The neutral Ti_i defect in orthorhombic Ti2PbCaO6 (#38) (40-atom supercell) was studied in HSE06 (remark: doubtful), where its net spin magnetization integrated over the cell equals 0.000 Bohr magnetons.
The neutral v_V defect (site 1 of 3) in monoclinic V3NbO8 (#6) (24-atom supercell) was studied in HISS, where its net spin magnetization integrated over the cell equals 3 Bohr magnetons and its max. atomic spin moment ms equals 0.799 Bohr magnetons.